{"formula": "CuGeAsSe", "sg": "R3m", "case": "(11-20) surface, 7.9 Å film", "xc": "LDA", "ionization potential [eV]": 5.22}
{"formula": "Br₂HK", "sg": "I4/mcm, tetragonal", "case": "(100) surface, slab thickness = 3.6 Å", "xc": "PBEsol", "ionization potential [eV]": 6.82}
{"formula": "Sb2SSe2", "sg": "R-3m", "case": "sheet, 1 layer", "xc": "LDA", "ionization potential [eV]": 5.73}
{"formula": "Pb₃SeTe₂", "sg": "C2/c, monoclinic", "case": "(010) surface, slab thickness = 6.7 Å", "xc": "mBEEF", "ionization potential [eV]": 4.60}
{"formula": "BaI₂O₆", "sg": "C2/c, monoclinic", "case": "(110) surface, slab thickness = 12.3 Å", "xc": "HSE06", "ionization potential [eV]": 7.39}
{"formula": "AlAs₃BGa", "sg": "Cm, monoclinic", "case": "(010) surface, slab thickness = 9.4 Å", "xc": "HSE06", "ionization potential [eV]": 5.50}
{"formula": "I₆Mg₂Sr", "case": "sheet", "xc": "HSE12s", "ionization potential [eV]": 7.27}
{"formula": "CsAgBr2", "case": "(100) film, about 10 Å thick", "xc": "HSE06", "ionization potential [eV]": 6.14}
{"formula": "FO₃SeY", "sg": "P2₁/m, monoclinic", "case": "(010) surface, slab thickness = 10.5 Å", "xc": "r2SCAN+D3(BJ)-ATM", "ionization potential [eV]": 6.88}
{"formula": "BaO₆Sr₅", "sg": "C2/m, monoclinic", "case": "(010) surface, slab thickness = 16.5 Å", "xc": "r²SCAN", "ionization potential [eV]": 3.17}
{"formula": "BrCa₄IN₂", "sg": "R-3m, rhombohedral", "case": "(11-20) surface, slab thickness = 9.3 Å", "xc": "PBEsol", "ionization potential [eV]": 3.37}
{"formula": "GaO₃V", "sg": "P6₃/mmc, hexagonal", "case": "(10-10) surface, slab thickness = 10.9 Å", "xc": "r²SCAN", "ionization potential [eV]": 4.75}
{"formula": "AuRbS₂Se", "sg": "C2/c, monoclinic", "case": "(100) surface, slab thickness = 9.1 Å", "xc": "LDA", "remark": "doubtful: the cells may differ in a second way, such as a distortion that only some of them made, so their differences needn't come from the stated change", "ionization potential [eV]": 5.01}
{"formula": "MoS₁₀Ta₂W₂", "case": "sheet", "xc": "r²SCAN", "ionization potential [eV]": 5.93}
{"formula": "BaMgO2", "sg": "Pnma", "case": "(001) surface, 12.0 Å film", "xc": "sX-LDA", "ionization potential [eV]": 5.88}
{"formula": "AlGaN₅Sc₃", "sg": "Imm2, orthorhombic", "case": "(010) surface, slab thickness = 6.6 Å", "xc": "r²SCAN", "ionization potential [eV]": 4.17}
{"formula": "Al₅AsNP₃", "sg": "Imm2, orthorhombic", "case": "(010) surface, slab thickness = 3.8 Å", "xc": "HSE12", "ionization potential [eV]": 6.13}
{"formula": "CdTiTeO6", "sg": "P312", "case": "(11-20) surface, 10.3 Å film", "xc": "r2SCAN+D3(BJ)-ATM", "ionization potential [eV]": 7.79}
{"formula": "GdO₂", "sg": "C2/m, monoclinic", "case": "(010) surface, slab thickness = 7.8 Å", "xc": "HISS", "ionization potential [eV]": 5.75}
{"formula": "HfS₂Se₄Sn₂", "case": "sheet", "xc": "r2SCAN+rVV10", "ionization potential [eV]": 6.24}
{"formula": "Br₆Ca₂Pb", "case": "chlorine at the bromine position (Cl_Br) (next to 1 Ca and 2 Pb) in a sheet, on 1 of 18 sublattice sites", "xc": "r²SCAN", "ionization potential [eV]": 7.41}
{"formula": "BiBrO₂Sr", "sg": "P2₁/m, monoclinic", "case": "(110) surface, slab thickness = 10.8 Å", "xc": "mBEEF", "ionization potential [eV]": 6.33}
{"formula": "B₃InN₄", "sg": "P3m1, trigonal", "case": "(11-20) surface, slab thickness = 4.1 Å", "xc": "r²SCAN", "ionization potential [eV]": 5.09}
{"formula": "Ga₂SSi", "sg": "I-42d, tetragonal", "case": "(110) surface, slab thickness = 11.7 Å", "xc": "PBEsol", "ionization potential [eV]": 5.11}
{"formula": "BeGeTe₄Tl₂", "sg": "I-42m, tetragonal", "case": "(001) surface, slab thickness = 16.4 Å", "xc": "HSE06", "ionization potential [eV]": 5.11}
{"formula": "InO₄Ta", "sg": "C2/m, monoclinic", "case": "(001) surface, slab thickness = 13.2 Å", "xc": "r2SCAN+D3(BJ)", "ionization potential [eV]": 8.62}
{"formula": "gamma-PdCl2", "sg": "P21/c", "case": "sheet, 1 layer", "xc": "r2SCAN+rVV10", "ionization potential [eV]": 6.69}
{"formula": "HfSe₃", "sg": "P2₁/m, monoclinic", "case": "sheet, 2-layer", "xc": "r2SCAN+D3(BJ)", "ionization potential [eV]": 5.57}
{"formula": "PbSn₂Te₃", "sg": "Immm, orthorhombic", "case": "(100) surface, slab thickness = 4.5 Å", "xc": "PBEsol", "ionization potential [eV]": 4.43}
{"formula": "BaF₆Sn", "sg": "Fm-3m, cubic", "case": "(001) surface, slab thickness = 9.1 Å", "xc": "r²SCAN", "ionization potential [eV]": 9.36}
{"formula": "Ga₂SSe", "sg": "R3m, rhombohedral", "case": "sheet, 1-layer", "xc": "r2SCAN+D3(BJ)", "remark": "doubtful", "ionization potential [eV]": 6.16}
{"formula": "GeMg₂O₈Si₂", "sg": "C2/m, monoclinic", "case": "(001) surface, slab thickness = 7.6 Å", "xc": "optB88-vdW", "ionization potential [eV]": 6.96}